Simulation summary

Within PBEsol, the MnNi5(10-10) surface (P-62m) (11.1 Å film) is found to have a density of states within about 0.2 eV of the Fermi level of 1.560 states/eV per atom, a spin polarisation near the Fermi level of -46.64 % and a largest spin moment on one atom of 3.085 μB. Within r²SCAN, a substitutional Ni impurity at the Pt site (4-fold site) in Ge4Pt3RuSr2 (P-4m2) (1 in 9) is found to have a lattice constant a of 4.288 Å, a lattice constant c of 10.42 Å, a mean distance from the doped site to its 4 nearest neighbours of 2.424 Å and a change in volume per atom of -0.724 %. A neutral O vacancy defect (4-fold site) in B2FeO4 (C2/c) (28-atom cell, from the pure elements) was studied in PBEsol (remark: not the ground state), where its formation energy equals 5.39 eV. the Ge2SiSn3(100) surface (I-4m2) (8.6 Å film, hydrogen-capped) was studied in PBEsol, where its computed band gap equals 0.80 eV.